{"compound": "TaSeTe", "space_group": "R3m, no. 160", "system": "sheet, 3-layer stack", "method": "PBE+D3(BJ)", "remark": "doubtful", "E_vac − EF [eV]": 5.1}
{"compound": "WNbS2Se2", "space_group": "P-6m2, no. 187", "system": "neutral vacancy on the S sublattice, supercell of 24 atoms", "method": "optB88-vdW", "density of states N(E) averaged over approximately EF ± 0.4 eV [states/eV per atom]": 0.491}
{"compound": "titanium monosilicide", "space_group": "Cmmm, no. 65", "system": "(010) facet, t_film = 16.8 Å", "method": "DFT (PBEsol)", "density of states N(E) averaged over approximately EF ± 0.2 eV [states/eV per atom]": 0.664}
{"compound": "Ni2Al5", "space_group": "R-3m", "method": "MACE-MPA-0 (machine-learned potential)", "average volume per atom [Å³/atom]": 14}
{"compound": "ordered Zr0.5Ti0.5Si", "space_group": "P2_1/m, no. 11", "method": "DFT (PBEsol)", "lowest optical-branch frequency at the BZ center (negative for an imaginary mode) [cm-1]": 160.5}
{"compound": "Cu2SrO3", "space_group": "Pmmn, no. 59", "system": "(100) facet, t_film = 4.0 Å", "method": "DFT (PBE)", "E_vac − E_VBM [eV]": 4.5}
{"compound": "CsCl-type SiRu", "space_group": "Pm-3m, no. 221", "method": "DFT (PBEsol)", "average volume per atom [Å³/atom]": 12}
{"compound": "AgAl3", "space_group": "P2/c", "system": "(001) surface, 12.1 Å film", "method": "DFT (r2SCAN)", "E_vac − EF [eV]": 4.1}